Computed values

gas-phase reaction WCl4 → WCl3 + Cl / a collision-limit estimate on CCSD(T)//PBE0-D3(BJ) (remark: not checked against measurements) / log10 of the upper-bound first-order rate constant (s⁻¹) in the high-pressure limit at 200 °C -22.4 / log10 of the upper-bound first-order rate constant (s⁻¹) in the high-pressure limit at 300 °C -15.5 / log10 of the upper-bound first-order rate constant (s⁻¹) in the high-pressure limit at 400 °C -10.6